- rhombohedral HfNa2I6 (R-3, No. 148): r²SCAN+rVV10 energy per unit area required to peel a layer from the bulk 11.2 meV/Å², E_exfoliation 62 meV/atom, monolayer ionization energy 6.81 eV
- monoclinic ZnAs2O4 (P21/c, No. 14): r²SCAN+rVV10 energy per unit area required to peel a layer from the bulk 22.6 meV/Å², E_exfoliation 36 meV/atom, monolayer ionization energy 6.23 eV, electron affinity of the monolayer 2.04 eV
- monoclinic In2Mg3F8 (C2/m, No. 12): r²SCAN+rVV10 energy per unit area required to peel a layer from the bulk 11.7 meV/Å², E_exfoliation 28 meV/atom, monolayer ionization energy 6.26 eV, electron affinity of the monolayer 1.80 eV
- SrIrGe (P4/nmm): r²SCAN+rVV10 energy per unit area required to peel a layer from the bulk 53.3 meV/Å², E_exfoliation 154 meV/atom, monolayer density of states at the Fermi level 0.80 per eV per atom, work function of the layer 2.75 eV, monolayer total magnetic moment 0.48 μB per formula unit
- monoclinic C5H3ClCuN2O2 (Pc, No. 7): r²SCAN+rVV10 energy per unit area required to peel a layer from the bulk 18.8 meV/Å², E_exfoliation 21 meV/atom, monolayer ionization energy 6.36 eV, electron affinity of the monolayer 4.75 eV
- YSI (Pmmn): r²SCAN+rVV10 energy per unit area required to peel a layer from the bulk 11.6 meV/Å², E_exfoliation 43 meV/atom, monolayer ionization energy 6.94 eV, electron affinity of the monolayer 3.73 eV
- monoclinic TiFe2Te3 (P21/m, No. 11): r²SCAN+rVV10 energy per unit area required to peel a layer from the bulk 20.3 meV/Å², E_exfoliation 71 meV/atom, monolayer density of states at the Fermi level 0.20 per eV per atom, work function of the layer 4.63 eV, geometric thickness of one layer (without vdW radii) 3.79 angstrom
- TaNbCS2 (P3m1): r²SCAN+rVV10 energy per unit area required to peel a layer from the bulk 25.6 meV/Å², E_exfoliation 48 meV/atom, monolayer density of states at the Fermi level 0.28 per eV per atom, vacuum level difference between the two sides of the monolayer 0.21 eV, geometric thickness of one layer (without vdW radii) 5.60 angstrom
- monoclinic VTa2Te6 (C2/m, No. 12): r²SCAN+rVV10 energy per unit area required to peel a layer from the bulk 22.4 meV/Å², E_exfoliation 92 meV/atom, monolayer density of states at the Fermi level 0.35 per eV per atom, work function of the layer 4.85 eV, geometric thickness of one layer (without vdW radii) 3.65 angstrom
- rhombohedral La2TeI2 (R-3m, No. 166): r²SCAN+rVV10 energy per unit area required to peel a layer from the bulk 13.0 meV/Å², E_exfoliation 46 meV/atom, monolayer density of states at the Fermi level 0.50 per eV per atom, work function of the layer 3.79 eV, geometric thickness of one layer (without vdW radii) 7.61 angstrom
- tetragonal FeLaP (P4/nmm, No. 129): r²SCAN+rVV10 energy per unit area required to peel a layer from the bulk 63.0 meV/Å², E_exfoliation 154 meV/atom, monolayer density of states at the Fermi level 0.39 per eV per atom, work function of the layer 2.87 eV, geometric thickness of one layer (without vdW radii) 4.78 angstrom
- orthorhombic WO2Cl2 (Pmc21, No. 26): r²SCAN+rVV10 energy per unit area required to peel a layer from the bulk 5.7 meV/Å², E_exfoliation 17 meV/atom, exfoliation energy from a more stable stacking 11.4 meV/Å²
- TaNb2S6 (C2/m): r²SCAN+rVV10 energy per unit area required to peel a layer from the bulk 21.9 meV/Å², E_exfoliation 72 meV/atom, exfoliation energy from a more stable stacking 24.3 meV/Å², monolayer density of states at the Fermi level 0.41 per eV per atom, work function of the layer 5.52 eV
- monoclinic PtNb2Se4S2 (C2/m, No. 12): r²SCAN+rVV10 energy per unit area required to peel a layer from the bulk 22.2 meV/Å², E_exfoliation 77 meV/atom, monolayer density of states at the Fermi level 0.18 per eV per atom, monolayer band overlap 0.66 eV, work function of the layer 5.24 eV
- FeCrO2F2 (Pmm2): r²SCAN+U+rVV10 energy per unit area required to peel a layer from the bulk 26.8 meV/Å², E_exfoliation 52 meV/atom, vacuum level difference between the two sides of the monolayer 0.31 eV, geometric thickness of one layer (without vdW radii) 4.25 angstrom, basal spacing of the crystal 5.57 angstrom
- tetragonal NbSiTe (P4/nmm, No. 129): r²SCAN+rVV10 energy per unit area required to peel a layer from the bulk 27.6 meV/Å², E_exfoliation 57 meV/atom, monolayer density of states at the Fermi level 0.42 per eV per atom, work function of the layer 4.47 eV, geometric thickness of one layer (without vdW radii) 6.80 angstrom
- monoclinic Nb2CuS6 (C2/m, No. 12): r²SCAN+rVV10 energy per unit area required to peel a layer from the bulk 21.5 meV/Å², E_exfoliation 70 meV/atom, monolayer density of states at the Fermi level 0.38 per eV per atom, work function of the layer 5.70 eV, geometric thickness of one layer (without vdW radii) 3.62 angstrom
- orthorhombic AlInS3 (Cmc21, No. 36): r²SCAN+rVV10 energy per unit area required to peel a layer from the bulk 16.0 meV/Å², E_exfoliation 37 meV/atom, monolayer ionization energy 7.24 eV, electron affinity of the monolayer 4.45 eV, geometric thickness of one layer (without vdW radii) 7.12 angstrom
- monoclinic TiPtTe2 (P21/c, No. 14): r²SCAN+rVV10 energy per unit area required to peel a layer from the bulk 21.8 meV/Å², E_exfoliation 73 meV/atom, monolayer ionization energy 4.94 eV
- tetragonal GeNbTe (P4/nmm, No. 129): r²SCAN+rVV10 energy per unit area required to peel a layer from the bulk 26.3 meV/Å², E_exfoliation 57 meV/atom, monolayer density of states at the Fermi level 0.46 per eV per atom, work function of the layer 4.48 eV, geometric thickness of one layer (without vdW radii) 6.78 angstrom
- BaFeSi (Cmcm): r²SCAN+rVV10 energy per unit area required to peel a layer from the bulk 37.4 meV/Å², E_exfoliation 107 meV/atom, exfoliation energy from a more stable stacking 40.9 meV/Å², monolayer density of states at the Fermi level 0.68 per eV per atom, work function of the layer 2.68 eV
- monoclinic SbPO4 (P21/m, No. 11): r²SCAN+rVV10 energy per unit area required to peel a layer from the bulk 32.4 meV/Å², E_exfoliation 86 meV/atom, interlayer binding energy without relaxation of the isolated layer 39.0 meV/Å²
- monoclinic VCaBr4 (C2/m, No. 12): r²SCAN+U+rVV10 energy per unit area required to peel a layer from the bulk 11.4 meV/Å², E_exfoliation 53 meV/atom, exfoliation energy from a more stable stacking 11.7 meV/Å², monolayer ionization energy 6.13 eV
- monoclinic VTiS4 (C2/m, No. 12): r²SCAN+rVV10 energy per unit area required to peel a layer from the bulk 22.7 meV/Å², E_exfoliation 73 meV/atom, exfoliation energy from a more stable stacking 22.9 meV/Å², monolayer density of states at the Fermi level 0.28 per eV per atom, monolayer band overlap 0.63 eV